TiMoN₂ (P3̄m1) / r2SCAN+rVV10 / density of states within about 0.2 eV of the Fermi level 0.318 states/eV per atom
WAs₂ (tungsten diarsenide) (C2/m) / LDA / density of states within about 0.2 eV of the Fermi level 0.396 states/eV per atom